First-principles data

Calculations on a Pd-for-Hf substitution in m-hafnium oxide (charge -1, spin 1/2, about C1 symmetry, nucleus: O with 3 Hf at 2.14 to 2.25 Å and 1 Pd at 2.16 Å, 2.16 Å from the atom with the most spin) with r²SCAN on HSE06 geometries yield a quadrupole coupling eQVzz/h of ¹⁷O of -3.25 MHz and a net spin on the atom (in its Voronoi cell) of 0.014 electrons.